First-principles data

Formula & Space group & System & Theory & Remark & Largest spin moment on one atom [μB] \\
\hline
Sr$_4$HgSn$_2$ & R$\bar{3}$m, rhombohedral & Bi on the Sn site, 1/8 substitution & HSE12s & - & 0.060 \\
tetragonal WO3 & P4/ncc & Au substituting for W, 1 in 8 & r2SCAN meta-GGA & doubtful & 0.603 \\
GdTaO$_4$ & P2/c, monoclinic & - & mTASK & - & 6.773 \\
VWO5 & P1 & - & r2SCAN meta-GGA & - & 0.931 \\
K$_3$CrH$_6$ & Fm$\bar{3}$m, cubic & (110) surface plane, slab thickness = 8.9 Å & HSE12s & - & 2.468 \\
K3NaP2O6F2 & P-3m1 & neutral F interstitial, 42-atom cell & BEEF-vdW & - & 0.096 \\
FeF$_2$ & - & thin (001)-oriented layer, approximately 10 Å thick, with H on the outermost F sites & HSE12s & - & 3.694 \\
FeBi2HfO6 & P21/c & (010) surface, 9.0 Å film & r2SCAN meta-GGA & - & 3.501 \\
cubic V$_4$GaSe$_8$ & - & (001) surface plane, slab thickness = 5.0 Å & DFT (PBEsol) & doubtful & 0.709 \\
elpasolite Rb$_2$NaCrF$_6$ & - & (110) surface plane, slab thickness = 8.9 Å & DFT (PBEsol) & - & 2.493 \\
RbCrC$_2$O$_6$ & R$\bar{3}$, rhombohedral & - & mTASK & - & 3.129 \\
Mg$_2$ZrTiO$_6$ & P4mm, tetragonal & vanadium on the Ti site, 1/4 substitution & r2SCAN meta-GGA & doubtful & 0.766 \\
LuCoH$_3$ & Cmcm, orthorhombic & (100) surface plane, slab thickness = 3.5 Å & HSEsol & - & 1.084 \\
RhAg2F8 & C2/m & - & HISS & - & 0.739 \\
Ca$_2$Ru$_3$O$_8$ & P1, triclinic & - & SCAN & - & 1.513 \\
Sm2CN2O2 & - & (11-20) film, about 10 Å thick, with Y for the outermost Sm & DFT (PBEsol) & - & 4.942 \\
beta-BeH$_2$O$_2$ & - & As on the O site (site 2 of 2), 1/16 substitution & MS-B86bl & doubtful: the result may have an error that comes from the set-up or the analysis & 0.384 \\
AgCrTiS4 & I212121 & - & r2SCAN meta-GGA & - & 2.892 \\
TiMn$_2$S$_6$ & P$\bar{3}$m1, trigonal & - & DFT-LDA & doubtful: the moment doesn't fit the electron count, so bands are partly filled on this k-mesh & 3.228 \\
PdSnSe$_3$ & C2/m, monoclinic & neutral Sn vacancy defect, supercell of 30 atoms & DD-r2SCANH & - & 0.426 \\
FeCoPd$_4$Ni$_5$ & Cm, monoclinic & - & HSE06 hybrid DFT & - & 3.598 \\
CrNbCN & P4/mmm, tetragonal & - & HSEsol & - & 2.717 \\
β-MgMoO4 & C2/m & Ga substituting for Mg (site 2 of 2), 25% Ga & HSE06 hybrid DFT & doubtful: differences from other cells or methods may come from unequal k-meshes, smearings or other settings & 0.459 \\
RbMnVCl$_6$ & P312, trigonal & (11$\bar{2}$0) surface plane, slab thickness = 12.6 Å & r2SCAN+rVV10 & - & 4.549 \\